DFT results

phosphorus substituted for copper at the (112)[11̄0] symmetrical tilt grain boundary in theta-CuAl₂ (ground-state solute position, one solute per 0.83 nm² of boundary) was studied in DFT (r2SCAN), where its d_min(P-Al) at the P solute equals 2.37 Å, its d_min(P-Cu) at the P solute equals 2.42 Å and its Voronoi cell volume of the P solute equals 14.7 Å^3. P substituting for Cu at the coincidence interface of Al-terminated θ-CuAl2(001) with TiN(001) (energetically preferred site, 0.72 nm² of interface per solute atom, 1:4 surface cells matched at 0°, mismatch strain of 0.3% and 0.3% taken up by TiN) was studied in DFT (r2SCAN) (remark: an idealized interface, with no sites tried inside the TiN), where its d_min(P-Al) at the P solute equals 2.37 Å, its d_min(P-Ti) at the P solute equals 2.80 Å, its d_min(P-Cu) at the P solute equals 2.87 Å, its d_min(P-N) at the P solute equals 3.11 Å, its QTAIM charge of the P solute equals -2.20 e and its Voronoi cell volume of the P solute equals 15.8 Å^3.